BaNi3Ga2 in C2/m
functional: r2SCAN
C_abs/V of a small sphere in water (400–700 nm): 25 μm²/μm³
C_abs/V of a small sphere in water (700–1350 nm): 6.2 μm²/μm³

SrMg₅Ge₂ in Immm, #71
functional: r2SCAN
C_abs/V of a small sphere in water (400–700 nm): 11 μm²/μm³
C_abs/V of a small sphere in water (700–1350 nm): 4.2 μm²/μm³

VFe6Rh in P4/mmm
functional: r2SCAN
C_abs/V of a small sphere in water (400–700 nm): 11 μm²/μm³
C_abs/V of a small sphere in water (700–1350 nm): 4.4 μm²/μm³

AuSn₃Se₂ in I4/mmm, #139
functional: r2SCAN+rVV10
C_abs/V of a small sphere in water (400–700 nm): 12 μm²/μm³
C_abs/V of a small sphere in water (700–1350 nm): 4.4 μm²/μm³

Sc2Cu2Al in P4/mbm
functional: r2SCAN
C_abs/V of a small sphere in water (400–700 nm): 21 μm²/μm³
C_abs/V of a small sphere in water (700–1350 nm): 5.1 μm²/μm³

BaIrGa3 in Pm-3m
functional: r2SCAN
C_abs/V of a small sphere in water (400–700 nm): 9.9 μm²/μm³
C_abs/V of a small sphere in water (700–1350 nm): 5.5 μm²/μm³

LuRhAl in Pnma, #62
functional: r2SCAN
C_abs/V of a small sphere in water (400–700 nm): 16 μm²/μm³
C_abs/V of a small sphere in water (700–1350 nm): 4.7 μm²/μm³

CaZrPd₂ in P4/mmm, #123
functional: r2SCAN
C_abs/V of a small sphere in water (400–700 nm): 28 μm²/μm³
C_abs/V of a small sphere in water (700–1350 nm): 5.4 μm²/μm³

CaPt₂As₂ in P4/nmm, #129
functional: r2SCAN
C_abs/V of a small sphere in water (400–700 nm): 24 μm²/μm³
C_abs/V of a small sphere in water (700–1350 nm): 5.6 μm²/μm³

ZrRhIn₂ in I4/mmm, #139
functional: r2SCAN
C_abs/V of a small sphere in water (400–700 nm): 12 μm²/μm³
C_abs/V of a small sphere in water (700–1350 nm): 3.8 μm²/μm³

La5B2O2N4 in C2/m
functional: r2SCAN
C_abs/V of a small sphere in water (400–700 nm): 14 μm²/μm³
C_abs/V of a small sphere in water (700–1350 nm): 21 μm²/μm³

Sr2Cu4Sn3Ge in P-4m2
functional: r2SCAN
C_abs/V of a small sphere in water (400–700 nm): 27 μm²/μm³
C_abs/V of a small sphere in water (700–1350 nm): 5.0 μm²/μm³